1. ordered ZnS0.25Se0.25Te0.5 (space group P3m1): SevenNet-l3i5 (machine-learned potential) bulk modulus K 50 GPa
2. SrAgSeF (space group P4/nmm): SevenNet-0 (machine-learned potential) bulk modulus K 52 GPa
3. Ag (space group Fm-3m): WC bulk modulus K 114 GPa; vs measured: bulk modulus 102 GPa (fcc, 298 K, from elastic constants)
4. MgZn5O6 (space group P31m): DFT-PBEsol bulk modulus K 142 GPa
5. SnSiO4 (space group P21): SevenNet-l3i5 (machine-learned potential) bulk modulus K 7 GPa
6. ordered InTe0.5S0.5 (space group P3m1): PET-OMat-S+D3(BJ) (machine-learned potential) bulk modulus K 28 GPa
7. Mg2Cd2ZnHgO6 (space group Cm): SevenNet-0+D3(BJ) (machine-learned potential) bulk modulus K 105 GPa
8. Ta2NbN3 (space group Amm2): DFT-PBEsol bulk modulus K 356 GPa